Computed values

Crystal & Case & Theory & Remark & E(0/-1) − E$_V$, with E$_V$ of amorphous Al$_2$O$_3$ [eV] \\
\hline
H interstitial near the amorphous Al$_2$O$_3$/amorphous SiO$_2$ interface & 1.5 Å from interface 2 in a-SiO$_2$, bonded to 1 O for q = +1 and to 1 Al for q = -1 & HISS & one site in one model; a metastable level in HSE06; its depth differs with its charge; the same calculation in HSE06 missed its lab check & 2.56 \\